DFT results

Calculations on the (11-20) surface of MgCdZn3Se5 (space group R3m) (8.2 Å film) with DFT-PBEsol yield an ionisation energy of 5.86 eV.
Calculations on the tetragonal Al4As5Ga(100) surface (space group I-4) (slab thickness = 18.0 Å) with DFT-r2SCAN yield an EA of 4.33 eV.
Calculations on a neutral vacant Te site (Vac_Te) (next to 6 Ge) in trigonal GaGe2SbTe5 (space group P3m1) (supercell of 36 atoms) with DFT (LDA) yield a DOS near EF (about ±0.4 eV) of 0.340 states/eV per atom.
With MACE-MPA-0+D3(BJ) (machine-learned potential), we obtain for a sheet of Sb4Se5S an enthalpy of mixing from the two-dimensional end members Sb2S3 and Sb2Se3 of the same structure type of -0.591 meV/atom.